Simulation summary

cubic TiW (110) [bcc (110)] on orthorhombic Ca3GeO (001)
functional: r2SCAN+rVV10
shortest distance across: 2.80 Å
interface dipole: 2.31 eV

P63/mmc La(0001) on P-3m1 BaMg2Sb2(0001)
functional: r2SCAN+rVV10
shortest distance across: 3.28 Å
interface dipole: 0.14 eV

anti-ThCr2Si2-type La2BiO2 (103) on tetragonal KInTe2 (211)
functional: r2SCAN+rVV10
shortest distance across: 2.14 Å
interface dipole: -0.29 eV

hexagonal Ta2GaC (0001) on orthorhombic Bi2SiO5 (110)
functional: r2SCAN+rVV10
shortest distance across: 2.05 Å
interface dipole: 1.81 eV

cubic YbHg (110) on cubic PbSe (110)
functional: r2SCAN+rVV10
shortest distance across: 2.82 Å
interface dipole: -0.57 eV

cubic NdSe (100) on trigonal CaCd2P2 (10-11)
functional: r2SCAN+rVV10
shortest distance across: 2.81 Å
interface dipole: -0.21 eV

cubic ScPt3 (100) on thortveitite-type In2Si2O7 (110)
functional: r2SCAN+rVV10
shortest distance across: 2.06 Å
interface dipole: 0.14 eV

hexagonal Ti5Si3 (10-10) on cubic ScNiSb (110)
functional: r2SCAN+rVV10
shortest distance across: 2.48 Å
interface dipole: -0.27 eV